We ran HSEsol+SOC on Au₂RbCsCl₂F₄ (space group Cm) (remark: without LO-TO splitting) and found that its highest-frequency Γ mode without LO–TO splitting is 613 cm⁻¹.

We ran OFR2 on intermetallic ZrNi₂Cu (space group P4/mmm) and found that its volume is 13.4 A^3/atom.

We ran SevenNet-0 (machine-learned potential) on InCa₂IO₆ (space group R3) and found that its C44 is 23.54 GPa, its Voigt-Reuss-Hill Poisson ratio ν_VRH is 0.327, its longitudinal acoustic velocity (polycrystalline average) is 4.613 km/s, its speed of sound (shear waves, polycrystal) is 2.341 km/s and its Debye temperature Θ_D from the average sound velocity is 311.6 K.

We ran HSE06 on SrMgAu₂Si₂ (strontium magnesium gold silicide) (space group P3̄m1) and found that its lowest optical-branch frequency at the BZ center (negative for an imaginary mode) is 59.45 cm⁻¹.

We ran r2SCAN on Al₃InAsSb₃ (space group R3m) (on the lattice of InAl3PSb3) and found that its lowest optical-branch frequency at the BZ center (negative for an imaginary mode) is 38.78 cm⁻¹.

When Sr4TeSe3 (space group Pmmm) is calculated with mTASK (remark: doubtful), the electron effective mass is 0.39 mₑ.

When intermetallic WRh₂Cu (space group I4/mmm) is calculated with r2SCAN, the near-Fermi-level density of states (DOS, window half-width ≈ 0.2 eV) is 0.420 states/eV per atom, the average v_F is 5.859 10⁵ m/s, the direction-averaged Drude plasma frequency is 5.488 eV, the basal-plane Drude plasma energy ħω_p is 4.948 eV, the c-axis unscreened plasma energy is 6.432 eV and the orientation-averaged ρλ product is 10.30 10⁻¹⁶ Ω m².

We ran LDA on LiLuS₂ (lithium lutetium sulfide) (space group I4₁/amd) and found that its calculated lowest direct band-gap energy E_dir is 1.547 eV.

When YSc2AlN4 (space group Pm) is calculated with rMS-RPBEl, the calculated band gap is 1.81 eV.

We ran OFR2 on Ni2AuZn3 (space group P4/mmm) (on the lattice of Ni2AuCu3) (remark: doubtful) and found that its near-Fermi-level density of states (DOS, window half-width ≈ 0.2 eV) is 0.419 states/eV per atom.

We ran PBEsol on Sc2Cu2C (space group R-3m) and found that its (ρλ)_ab is 15.11 10⁻¹⁶ Ω m², its (ρλ)_c is 21.07 10⁻¹⁶ Ω m², its Voigt-Reuss-Hill Poisson ratio ν_VRH is 0.340, its longitudinal acoustic velocity (polycrystalline average) is 5.497 km/s, its speed of sound (shear waves, polycrystal) is 2.705 km/s and its Debye temperature Θ_D from the average sound velocity is 367.2 K.

We ran PET-OMat-S+D3(BJ) (machine-learned potential) on ZnSr₂SbAs (space group Cmc2₁) (remark: without LO-TO splitting) and found that its highest-frequency Γ mode without LO–TO splitting is 219 cm⁻¹.

We ran PBEsol0 on Sn₂Ti₂Te₃SSe₄ (space group P1) (+1.2% shear strain between [010] and [001]) and found that its calculated band gap is 1.56 eV.

We ran PBEsol on intermetallic Pd₉Al₂Sn (space group P3̄m1) (remark: doubtful: the cell and its end members may not have kept one structure) and found that its E_mix (ref. Pd₃Sn and Pd₃Al, both Pm3̄m) is 11.66 meV per atom.

We ran DD-RSH-CAM on Al₂O₃ (aluminum oxide) (space group R3m) and found that its calculated lowest direct band-gap energy E_dir is 7.971 eV. Experimentally, Al2O3 (α, R-3c) has a band gap of 8.8 eV (direct).

We ran GW (G0W0@r2SCAN) on RbKBr2 (space group R-3m) and found that its calculated band gap is 7.17 eV.

We ran AM05 on intermetallic Nb₃Ru (space group Fm3̄m) (at 15 GPa) and found that its volume is 15.4 A^3/atom.

When CdSeO4 (space group Pmn21) is calculated with PBEsol, the calculated lowest direct band-gap energy E_dir is 2.310 eV.

When intermetallic Fe₃Ni₅ (space group P2/m) is calculated with HISS (remark: doubtful: it relaxed to a cell whose proportions differ from the given one's by over 8%), the calculated band gap is 0.00 eV.

When AlLuBr₂Cl₄ (space group P1) is calculated with rVV10 (remark: doubtful), the hole eff. mass (directional harmonic avg.) is 1.608 mₑ.

We ran GFN1-xTB (tight binding) on Pb₄SnTe₅ (lead tin telluride) (space group R3̄m) (-3% biaxial strain in the (0001) plane, other dimensions held) (remark: without LO-TO splitting) and found that its highest-frequency Γ mode without LO–TO splitting is 207 cm⁻¹.

When Sc4Zr2ZnGaC2 (space group I4/mmm) is calculated with r2SCAN, the ΔE_f is -0.69 eV per atom.

We ran PBEsol on AcK₂SbTe₄ (space group P2/m) and found that its shear modulus (VRH average) is 14.48 GPa, its VRH Young's modulus is 36.75 GPa, its Voigt-Reuss-Hill Poisson ratio ν_VRH is 0.269, its longitudinal acoustic velocity (polycrystalline average) is 2.974 km/s and its speed of sound (shear waves, polycrystal) is 1.673 km/s.

When CdB₂O₄ (space group Cccm) (+1.6% uniaxial strain along [100], other dimensions held) is calculated with PBEsol0+SOC, the calculated band gap is 5.53 eV.